low-density a-InGaZnO<sub>4</sub> model with ρ = 5.53 g·cm⁻³, O atom (bonded to 2 In and 1 Ga; 3.83 Å from the defect) at an O vacancy (charge 0; the missing O was bonded to 4 In; nearest metals In at 2.0 Å, In at 2.1 Å, In at 2.5 Å, In at 2.5 Å and Ga at 3.5 Å) | r2SCAN meta-GGA (remark: such values missed their lab check; a learned potential made the glass) | oxygen-17 quadrupolar coupling C_Q: 6.97 MHz | quadrupole asymmetry parameter η: 0.14